[OFR2] BaSrFe2O6 (space group P4/mmm), +2.25% shear strain between [001] and [100]: magnetization M = 0.73 μB per atom
[EV93] Cd4 Pb1 S5 (space group I4/mmm): calculated bandgap = 0.00 eV
[PET-MAD-S 1.6 (machine-learned potential)] B4 In1 N5 (space group Imm2): VRH shear modulus G = 217.3 GPa, Young's modulus (Voigt–Reuss–Hill average) = 527.4 GPa, polycrystalline Poisson's ratio ν (Hill average) = 0.213, longitudinal wave velocity of the polycrystalline aggregate = 10.74 km/s, vt (polycrystal) = 6.484 km/s, Debye temperature (elastic) = 1099 K
[r²SCAN] CdHgOTe (space group P-4), -0.75% biaxial strain in the (001) plane: strain energy per atom = 0.303 meV per atom, direction-averaged in-plane stress σip (positive for tension) = -0.254 GPa
[HSE] Ag4 Nb1 (space group I4/m): atomic volume = 17.4 Å³/atom
[PET-OMat-S (machine-learned potential)] YCo2P2 (space group P4/nmm): elastic stiffness constant C44 = 91.18 GPa, polycrystalline Poisson's ratio ν (Hill average) = 0.300, longitudinal wave velocity of the polycrystalline aggregate = 6.282 km/s, vt (polycrystal) = 3.356 km/s, Debye temperature (elastic) = 464.7 K
[AK13] O6 Sc1 Y3 (space group R3), +1.6% strain along [0001], no Poisson relaxation (remark: doubtful): hole conductivity effective mass (directional harmonic mean) = 2.827 m_0
[AM05] Cr1 Mn1 W2 (space group Fm3̄m): E_form = 0.06 eV per atom
[MS0] F5 In1 Mg1 (space group Immm): strong-absorption edge at α = 10 × 10⁴ cm⁻¹ = 5.757 eV, R(589 nm) = 3.272 %, optical constant n at 589 nm = 1.442, optical constant k at λ = 589 nm = 0.000, optical constant n at 193 nm = 1.519, optical constant k at λ = 193 nm = 0.241
[r²SCAN] Au1 Cd1 Ge2 Sr1 (space group I4̄m2): E_form = -0.46 eV per atom
[optB86b-vdW] Ba1 C2 Co1 O6 (space group R3̄m), nonmagnetic calculation: density of states N(E) averaged over approximately EF ± 0.4 eV = 0.329 states/eV per atom
[r²SCAN] ordered Cd₀.₂Hg₀.₈Se (space group I4̄): E_form = -0.34 eV per atom
[r²SCAN] O7 Sn2 Ta2 (space group C2/m), ε_biax = +1% in the (001) plane: calculated bandgap = 2.09 eV
[HSE] Au1 Bi1 Cs2 (space group Cmcm): atomic volume = 45.4 Å³/atom
[r²SCAN] Sc6RuSe2 (space group P-62m): E_form = -0.94 eV per atom
[MACE-MPA-0 (machine-learned potential)] K4CdCl6 (space group R-3c), +1.5% biaxial strain in the (0001) plane: strain energy per atom = 1.331 meV per atom, direction-averaged in-plane stress σip (positive for tension) = 0.456 GPa
[PBEsol+SOC] Ge3 Pu1 (space group P4/mmm): density of states N(E) averaged over approximately EF ± 0.4 eV = 1.060 states/eV per atom, maximum local spin moment = 4.261 μB, maximum absolute local orbital moment = 1.785 μB
[GGA-PBEsol] Ca1 La2 O6 Ti1 (space group R3̄): median of the energy distribution of optical transitions = 7.410 eV
[optPBE-vdW] Cu7 O12 Sc1 (space group Im3̄), biaxially strained by +3% in the (110) plane, cell otherwise fixed: density of states N(E) averaged over approximately EF ± 0.4 eV = 0.476 states/eV per atom
[LAK] Co7 Fe1 (space group Fm3̄m), ε_biax = +2% in the (001) plane: density of states N(E) averaged over approximately EF ± 0.2 eV = 0.658 states/eV per atom, spin polarisation of the electronic states near the Fermi level = -56.71 %, maximum local spin moment = 3.072 μB, strain energy per atom = 3.041 meV per atom, direction-averaged in-plane stress σip (positive for tension) = 1.755 GPa
[r²SCAN] Fe3 Ga4 Mn2 (space group P3̄m1), at 12 GPa: magnetization M = 1.46 μB per atom
[GGA-PBEsol] Co2 Cu1 Pt1 (space group Pmmm): bulk modulus = 224 GPa
[HSE] Ir3 Pb7 (space group Im3̄m): calculated bandgap = 0.00 eV
[r²SCAN] S2 Se4 Ta1 Ti2 (space group Cm): density of states N(E) averaged over approximately EF ± 0.2 eV = 0.424 states/eV per atom
[GGA-PBEsol] Nb1 Ru2 Ti3 (space group P4/mmm): E_form = -0.50 eV per atom
[r²SCAN] Cr1 Ir7 (space group Fm3̄m) (remark: doubtful; without LO-TO splitting): ω_max(Γ) = 212 1/cm
[HSE] O2 Ta1 (space group I4₁/a), applied [110]–[001] shear of +3% (remark: without LO-TO splitting): ω_max(Γ) = 839 1/cm
[vdW-DF-cx] Hf4 Ir1 (space group Ibam) (remark: doubtful: it includes the strain energy of another functional's geometry): E_form = -0.28 eV per atom
[GGA-PBEsol] Ag1 Al1 Cu2 Ni12 (space group P1̄): atomic volume = 11.0 Å³/atom
[SCAN] Al2 As3 Ga2 P1 (space group P3m1), +1% strain applied along the [0001] axis: atomic volume = 22.4 Å³/atom
[M06-HF] S4 Te3 Y4 (space group C2/m): calculated smallest valence-to-conduction band gap at the same k-point = 7.074 eV
[HSE] Ta1 Ti5 (space group Amm2): density of states N(E) averaged over approximately EF ± 0.2 eV = 0.780 states/eV per atom